Simulation summary

| formula | space group | case | functional | remark | result |
|---|---|---|---|---|---|
| orthorhombic Mn$_5$Fe$_6$Si | Immm, No. 71 | - | BEEF-vdW | - | density of states within about 0.4 eV of the Fermi level 1.480 states/eV per atom; spin polarisation near the Fermi level 46.03 %; largest spin moment on one atom 2.074 μB |
| tetragonal LaAg$_4$Al$_2$ | I4/mmm, No. 139 | - | BEEF-vdW | - | volume 20.2 Å³ per atom |
| monoclinic Co$_2$IrPd | P2$_1$/m, No. 11 | - | PBEsol+DMFT | - | largest lasting moment of a d shell in the paramagnet 1.121 μB; largest instantaneous moment of a d shell 1.728 μB; mass enhancement of the quasiparticles 2.422 |
| trigonal BaPb$_2$Te$_3$ | P-3m1, No. 164 | (0001) in-plane biaxial strain of -0.5% | r2SCAN | - | onset of strong absorption (10 per μm) 2.176 eV; reflectance at 589 nm 43.61 %; refractive index at 589 nm 4.872; extinction coefficient at 589 nm 0.275; refractive index at 193 nm 1.120; extinction coefficient at 193 nm 1.141 |
| orthorhombic CoAl$_2$SO$_8$ | Cmmm, No. 65 | (001) in-plane biaxial strain of +0.8% | HSE06 | - | volume 8.4 Å³ per atom |
| orthorhombic GeTiO$_3$ | Amm2, No. 38 | - | PBEsol | - | mean electron effective mass 1.10 electron masses |
| orthorhombic K$_2$CuAgHf$_2$Te$_6$ | Amm2, No. 38 | - | PBEsol | doubtful: two programs disagree under PBEsol | refractive index at 193 nm 1.733 |
| monoclinic PtPdSi$_2$ | P2$_1$/m, No. 11 | under biaxial strain of -3% in the (100) plane, other dimensions fixed | PBEsol | - | density of states within about 0.2 eV of the Fermi level 0.234 states/eV per atom; energy relative to the unstrained cell 38.50 meV/atom; mean in-plane stress, positive in tension -15.02 GPa |